Computed values

gaseous CF3C≡CH (name: 3,3,3-trifluoropropyne) was studied in binary-encounter-Bethe (BEB) theory on Hartree-Fock orbitals with an ωB97M-V threshold (remark: not checked against measurements), where its electron-impact ionization rate coefficient (Maxwellian electrons, kT = 2 eV) equals 6.6e-17 m³/s, its electron-impact ionization rate coefficient (Maxwellian electrons, kT = 3 eV) equals 6.9e-16 m³/s, its electron-impact ionization rate coefficient (Maxwellian electrons, kT = 5 eV) equals 5.6e-15 m³/s and its electron-impact ionization rate coefficient (Maxwellian electrons, kT = 10 eV) equals 3.6e-14 m³/s. An O atom (bonded to 1 In, 1 Ga and 1 Zn; 2.87 Å from the defect) at an O vacancy (charge 0; the missing O was bonded to 2 Ga and 1 Zn; nearest metals Ga at 1.6 Å, Ga at 1.6 Å, Zn at 2.4 Å, Zn at 3.2 Å and Zn at 3.6 Å) in amorphous InGaZnO_x (In/Ga/Zn molar ratio 1/1/2) was studied in r2SCAN meta-GGA (remark: such values missed their lab check; a learned potential made the glass), where its quadrupole coupling C_Q of ¹⁷O equals -3.10 MHz and its field-gradient asymmetry η equals 0.65. Si on Hf's site next to a vacancy of Hf in monoclinic HfO2 (P21/c) (charge -4, C1 symmetry, local vibrational mode: the highest of 3) was studied in r2SCAN meta-GGA (remark: its lab check passed, but had no case like this), where its isotope shift of the harmonic wavenumber (³⁰Si in place of ²⁸Si at the defect's Si) equals -13.8 cm-1 and its isotope shift of the harmonic wavenumber (¹⁸O in place of ¹⁶O at an O 1.58 Å from the defect's Si) equals -20.6 cm-1. Within scalar-relativistic Hartree-Fock, the isolated neutral Na–Cl diatomic system (lowest electronic state found, relative to the separated-atom limit) (remark: not checked against measurements) is found to have an interaction energy (1.5 Å apart) of 7.025 eV, an interaction energy (1.6 Å apart) of 3.675 eV, an interaction energy (1.8 Å apart) of -0.352 eV and an interaction energy (2 Å apart) of -2.178 eV. Within PBE0-D3(BJ)//ωB97X-D3(BJ), gaseous SnH3(NH2) (name: amidotrihydridotin) (remark: not checked against measurements) is found to have a vertical ionization energy of 9.39 eV and an adiabatic ionization energy of 8.65 eV. Within ωB97M-V//ωB97X-D3(BJ), the gas-phase dissociation c-C5F10⁻ → C5F9⁻ (SMILES F[C]1C(F)(F)C(F)(F)C(F)(F)C1(F)F) + F (parent molecule: decafluorocyclopentane) (remark: not checked against measurements) is found to have a dissociation energy at 0 K of 2.34 eV. Within LAK on r2SCAN geometries, an O atom (bonded to 2 Ga and 1 Zn; 1.61 Å from the defect) at interstitial H (charge -1; as a hydroxyl; nearest metals Ga at 2.4 Å, Ga at 2.4 Å, Ga at 2.5 Å, Ga at 2.5 Å and Ga at 2.6 Å) in non-crystalline Ga-Zn oxide of metal composition Ga:Zn = 2:1 (remark: such values missed their lab check; a learned potential made the glass; metals trap two of the electrons, and in HSE06 such forms are almost never as stable as charge +1) is found to have a quadrupole coupling C_Q of ¹⁷O of 3.98 MHz. The band of the scissor of NH2 bonded to Al (4 modes per cell) at the reacting site before the step N-H* + Hf(NMe2)4 → N-Hf(NMe2)3* + HNMe2 on saturated AlN(10-10) with one Al–NH2 bond per topmost Al and one N–H bond per topmost N (cell area 0.9 nm²) was studied in r2SCAN+rVV10, where its harmonic wavenumber of the band's lowest mode equals 1558 cm-1 and its harmonic wavenumber of the band's highest mode equals 1586 cm-1. Within r2SCAN with semicore states, a Zn atom (bonded to 5 O at 1.94 to 2.23 Å) in amorphous InGaZnO4 of low density (5.53 g/cm³) (defect-free, quenched sample 2) (remark: such values missed their lab check; a learned potential made the glass) is found to have a quadrupole coupling C_Q of ⁶⁷Zn of 16.6 MHz. Within r2SCAN+rVV10, vacancy-compensated La-doped Pca2₁ HfO2, La on 18.8% of cation sites and vacancies on 4.69% of O sites (σ = 0, single SQS configuration, Hf26La6O61) (remark: not checked against measurements; the polar phase is strongly distorted) is found to have a lattice constant a of 5.268 Å, a lattice constant b of 5.168 Å and a lattice constant c of 5.165 Å. interstitial hydrogen in amorphous indium gallium zinc oxide (In:Ga:Zn = 2:3:1) (174-atom model no. 8, EF = E_CBM, chemical potential from ½H2) was studied in HSE06 (relaxed in HSE06) (remark: a learned potential made the glass; the activation energy is too high, to judge by measurements), where its lowest formation energy plus long-range migration barrier (charge +1) equals 0.47 eV. Within r2SCAN meta-GGA, the hcp Ru (10-13)[1-210] symmetrical tilt grain boundary containing Mo (occupying Ru lattice sites, 4.5 solutes per nm²) is found to have a shortest Mo-Mo distance of 2.70 Å, a shortest Mo-Ru distance of 2.75 Å, a Bader charge of the Mo solute of 0.70 e and an expansion normal to the boundary, relative to the clean one of 0.04 Å.